DFT results

| formula | symmetry | system | theory | result |
|---|---|---|---|---|
| Ag1 Ba2 Cu1 | No. 2 | neutral missing Ag atom, 32-atom cell, from the pure elements | PET-OMat-S (machine-learned potential) | defect formation energy 0.8 eV |
| Ga3 Nb10 Sn3 | No. 1 | neutral missing Nb atom (site 5 of 6), 32-atom cell | HSE06 hybrid DFT | density of states within about 0.4 eV of the Fermi level 0.453 states/eV per atom |